compound & case & functional & remark & segregation energy from the same defect in bulk NiAl (negative if bound) [eV] \\
\hline
diffusion of the Al vacancy along the coincidence interface of NiAl(110) with N-terminated wurtzite AlN(000-1) & periodic interface cell with 8:11 surface cells, 12.4° between the lattices, AlN strain 3.7% × -2.7% & r²SCAN & this method missed its lab check; an idealized interface & -1.65 \\